Calculated properties

With DFT-HSE06, we obtain for the calcium silver tin sulfide CaAg₂SnS₄ in I4̄2m a high-frequency relative permittivity of 5.21, a refractive index n of 2.28, a Δn of 0.002, a normal-incidence reflectance below the band gap of 0.153 and an electronic polarisability of 28.0 Å³ per formula unit.

With DFT-HSE06, we obtain for InNbTe₂O₈ in Pca2₁ a high-frequency relative permittivity of 4.57, a refractive index n of 2.14, a Δn of 0.104, a normal-incidence reflectance below the band gap of 0.132 and an electronic polarisability of 20.9 Å³ per formula unit.

With r²SCAN and HSE06, we obtain for CrLa₄OS₆ in Cm (remark: has imaginary modes) a high-frequency relative permittivity of 6.41, a refractive index n of 2.53, a Δn of 0.044, a normal-incidence reflectance below the band gap of 0.188, an electronic polarisability of 41.0 Å³ per formula unit and a maximum polar LO phonon wavenumber of 406 cm⁻¹.

With DFT-HSE06, we obtain for BiSr₄NTe in I4mm a high-frequency relative permittivity of 6.99, a refractive index n of 2.64, a Δn of 0.104, a normal-incidence reflectance below the band gap of 0.204 and an electronic polarisability of 34.9 Å³ per formula unit.

With DFT-r2SCAN, we obtain for wurtzite BP a high-frequency relative permittivity of 8.68, an ionic contribution to the dielectric constant of 0.09, a refractive index n of 2.95, a Δn of 0.087, a normal-incidence reflectance below the band gap of 0.243 and an electronic polarisability of 4.01 Å³ per formula unit. Measurements on BP (F-43m) find a refractive index of 3.26 (at 514.5 nm, 298 K, Brewster angle). Measurements on BP (zinc-blende, F-43m) find an electronic permittivity of 8.2.

With DFT-HSE06, we obtain for the cesium nickel fluoride Cs₄Ni₃F₁₀ in Cmce a high-frequency relative permittivity of 2.33, a refractive index n of 1.53, a Δn of 0.001, a normal-incidence reflectance below the band gap of 0.043 and an electronic polarisability of 22.4 Å³ per formula unit.

Calculations on LaInS3 in Pnma with DFT-HSE06 yield a high-frequency relative permittivity of 7.56, a refractive index n of 2.75, a Δn of 0.053, a normal-incidence reflectance below the band gap of 0.218 and an electronic polarisability of 18.2 Å³ per formula unit.

With DFT-HSE06, we obtain for the gallium vanadium oxide Ga₄V₂O₉ in P3̄c1 a high-frequency relative permittivity of 4.30, a refractive index n of 2.07, a Δn of 0.071, a normal-incidence reflectance below the band gap of 0.122 and an electronic polarisability of 18.5 Å³ per formula unit.